{"formula": "C₂Hf₃ScTe₂", "sg": "P-6m2", "xc": "PET-MAD-S 1.6 (machine-learned potential)", "volume [Å³/atom]": 18}
{"formula": "Al₄BaS₈Sr", "sg": "C222", "case": "+1% biaxial strain in the (100) plane", "xc": "PET-MAD-S 1.6 (machine-learned potential)", "energy relative to the unstrained cell [meV/atom]": 1.122, "mean in-plane stress, positive in tension [GPa]": 0.719}